First-principles data

| Formula | Space group | Method | Remark | Energy of mixing from InTiF5 and InZrF5 in the Imm2 structure [meV/atom] |
|---|---|---|---|---|
| In₂ZrTiF₁₀ (indium zirconium titanium fluoride) | #8 | r²SCAN | doubtful: it includes the strain energy of another functional's geometry | -1.129 |